dissociation of adsorbed SiCl4 into adsorbed SiCl3 and adsorbed Cl on the Si-terminated (10-12) surface of TaSi2 precovered with 7.9 Cl per nm², 1.53 nm² cell / harmonic transition-state theory on RPBE//rev-vdW-DF2 (remark: the surface itself rearranges; the layer rearranges into a lower form than its reference; the layer has a lower arrangement that the search missed; the barrier may be too high, as the path starts above the reactants' lowest state; counts from the reactant's rearranged layer; the top may be too high, as its layer is in a higher form than the reactant's; may include a further rebuilding of the surface; DFT didn't follow the whole path; may be too fast, as any rise to the separated fragments isn't counted; the reactant is unbound in this method, so this means little) / log10 of the forward rate coefficient in s⁻¹ at 200 °C: -22.5 / log10 of the forward rate coefficient in s⁻¹ at 300 °C: -16.5 / log10 of the forward rate coefficient in s⁻¹ at 400 °C: -12.3
free-standing HfO2 slab (parent phase: tetragonal P42/nmc, orientation: (101), cation layers: 6), indexed on a 3.6 × 3.6 × 5.2 Å cell, with 2 H2O taken up on each face, doped with 1 La for Hf and 1 interstitial H per 45 Å² cell, dopants in the outermost cation layer at the face with the lower vacuum level before doping / r2SCAN+rVV10 (remark: not checked against measurements; includes the doped film's leaving its phase; sensitive to the arrangement of H) / average bond-vector distortion on doping, cation layer 1 counted from the higher-vacuum-level face of the undoped film: 0.08 angstrom / average bond-vector distortion on doping, cation layer 2 counted from the higher-vacuum-level face of the undoped film: 0.19 angstrom / average bond-vector distortion on doping, cation layer 3 counted from the higher-vacuum-level face of the undoped film: 0.36 angstrom / average bond-vector distortion on doping, cation layer 4 counted from the higher-vacuum-level face of the undoped film: 0.49 angstrom / average bond-vector distortion on doping, cation layer 5 counted from the higher-vacuum-level face of the undoped film: 0.52 angstrom / average bond-vector distortion on doping, cation layer 6 counted from the higher-vacuum-level face of the undoped film: 0.53 angstrom